DFT results

Compound  Case  Theory  Remark  Apparent activation energy relative to the separated reactants [eV]  Activation barrier relative to the adsorbed state [eV]
clean W(110)  reaction [C4H9S]* + TaCl5 → Cl* + [C4H9S]TaCl4 at a full inhibitor layer of butanethiol (bound by BuSH → C4H9S* + ½ H2; 6.1 per nm²), 1.48 nm² cell  rev-vdW-DF2//r²SCAN+rVV10  not checked against measurements; from a constrained structure, not a true saddle  3.00  3.61